compound	symmetry	functional	energy separation between the two highest valence bands [eV]
Ca$_3$Ga$_4$O$_9$	No. 35	r2SCAN	0.01
CsGa(SeO4)2	P-3	r2SCAN	0.00
SrZnPoO$_5$	No. 15	r2SCAN	0.00
C$_{22}$H$_{24}$O$_6$S$_2$	No. 2	r2SCAN+rVV10	0.01
C$_{14}$H$_{14}$CdCl$_2$N$_2$O	No. 2	r2SCAN+rVV10	0.38
KTlS$_4$	No. 1	r2SCAN+rVV10	1.27
Cs$_4$SnO$_4$	No. 14	r2SCAN+rVV10	0.00
KLi2Sc3S6	C2/m	r2SCAN	0.00